First-principles data

- Na₂AlBZrO₆ (R3m, No. 160): DFT-PBEsol volume 12.8 Å³ per atom
- Sn₂AlLiO₆ (R3, No. 146): DFT-PBEsol electron effective mass 0.30 electron masses
- PbSc2B2Se7 (R32): HSE03 calculated smallest direct gap 2.552 eV
- Sb₃Se₂S (P-3m1, No. 164), lattice fixed to that of Bi₃Se₂S: DFT (LDA) (remark: doubtful) density of states within about 0.2 eV of the Fermi level 0.495 states/eV per atom
- Sc₂Ge₂Te₅ (P-3m1, No. 164), under uniaxial strain of -1.2% in the [0001] direction: rev-vdW-DF2 electron effective mass 0.46 electron masses
- NbZrHfN₃ (I4mm, No. 107), (001) in-plane biaxial strain of +0.8%: DFT-PBEsol calculated band gap 0.00 eV
- PtBaSi₃ (I4mm, No. 107): RPBE density of states within about 0.2 eV of the Fermi level 0.362 states/eV per atom
- BiSbTe₃ (P2₁/m, No. 11): PET-OMAD-S+D3(BJ) (machine-learned potential) formation energy -0.17 eV per atom
- titania (P4₂/mnm, No. 136), lattice fixed to that of SnO₂: DFT-PBEsol (remark: without LO-TO splitting) highest zone-center phonon 621 cm⁻¹; vs expt.: unstrained TiO2 (rutile, P42/mnm): highest zone-centre phonon 826 cm⁻¹ (single crystal, B2g mode)
- MgHfO3 (I4/mcm): DFT-r2SCAN (remark: doubtful) hole mass (harmonic mean over directions) 0.935 m_e
- TlSe-type InGaSe2 (I4/mcm), -0.75% biaxial strain in the (110) plane: DFT (LDA) calculated band gap 0.00 eV
- Ta₃VSi₄ (Pmm2, No. 25): DFT (LDA) volume 14.8 Å³ per atom